Simulation summary

When a (11-25)-oriented surface of W3ScN6 [P63/mcm, #193] is calculated with r2SCAN, the surface formation energy is 1.1 J m-2. When Pd24Pr4LiK3O32 [Imm2, #44] is calculated with r2SCAN, the formation enthalpy is -1.2 eV atom⁻¹.